formula  symmetry  theory  excess of the least direct gap over the band gap by DD-r2SCANH [eV]
aluminium phosphide  P2/m, No. 10  DD-r²SCANH  0.12
Mg2SbN3  C2/c, No. 15  DD-r²SCANH with spin-orbit coupling  0.03
ordered Hg0.5Cd0.25Zn0.25S  P-4, No. 81  DD-r²SCANH with spin-orbit coupling  0.00
calcium nitride fluoride  I4_1/amd, No. 141  DD-r²SCANH  0.38
ScSeBr  Pmmn  DD-r²SCANH with spin-orbit coupling  0.05
magnesium orthosilicate  Cmc2_1, No. 36  DD-r²SCANH  0.00
Sc4Sn3O12  P-1, No. 2  DD-r²SCANH with spin-orbit coupling  0.12
BaAu2O4  I4_1/a, No. 88  DD-r²SCANH with spin-orbit coupling  0.00
InAl2Sb3  Cc  DD-r²SCANH with spin-orbit coupling  0.00
ordered Cs0.5K0.5Si  P23, No. 195  DD-r²SCANH with spin-orbit coupling  0.00
CuBe3AlO5  P3m1, No. 156  DD-r²SCANH with spin-orbit coupling  0.06
Ag2ZnGeS4  Pc  DD-r²SCANH with spin-orbit coupling  0.00
cubic cadmium telluride  -  DD-r²SCANH with spin-orbit coupling  0.00
Rb2Zn2HfS5  Cmcm  DD-r²SCANH with spin-orbit coupling  0.05
ordered AlSb0.75As0.25  P-43m, No. 215  DD-r²SCANH with spin-orbit coupling  0.15
KZnH3  C2/c, No. 15  DD-r²SCANH with spin-orbit coupling  0.02
Rb2CaCdF6  Pmc2_1, No. 26  DD-r²SCANH with spin-orbit coupling  0.27
Ca4ZnO5  R-3m, No. 166  DD-r²SCANH with spin-orbit coupling  0.06
NaLi2CaAlSiN4  Pc, No. 7  DD-r²SCANH  0.00
ScSF  P4_2/mmc, No. 131  DD-r²SCANH  0.00
chalcopyrite copper gallium selenide  -  DD-r²SCANH with spin-orbit coupling  0.00
CdTi4(AsO4)6  R-3, No. 148  DD-r²SCANH with spin-orbit coupling  0.00
ordered BeSnAs0.5P1.5  C2, No. 5  DD-r²SCANH with spin-orbit coupling  0.18
NaSiB6  Cmce, No. 64  DD-r²SCANH  0.32
GaO  Pbca  DD-r²SCANH with spin-orbit coupling  0.00
Zr8O15H2  Pmm2, No. 25  DD-r²SCANH with spin-orbit coupling  0.02
Na6HgTe3  I4/mmm, No. 139  DD-r²SCANH with spin-orbit coupling  0.00
CaLu2ZrSeS5  P1  DD-r²SCANH with spin-orbit coupling  0.63
NaLuP2S6  C2, No. 5  DD-r²SCANH with spin-orbit coupling  0.03
Si3B2N6  I-43m, No. 217  DD-r²SCANH  0.02
In2TeS4  I4/m, No. 87  DD-r²SCANH with spin-orbit coupling  0.32
LaCdPSe  P3m1, No. 156  DD-r²SCANH with spin-orbit coupling  0.47